DFT results

| crystal | symmetry | system | functional | result |
|---|---|---|---|---|
| tetragonal Ba4O10Sc3 | I4/mmm | Sr dopant on a Ba site (12-fold site), 1/8 substitution | AM05 | density of states within about 0.4 eV of the Fermi level 0.958 states/eV per atom |
| Ag2PbBr4 | C2/m | (110) surface, 12.7 Å film | WC | ionization potential 6.27 eV |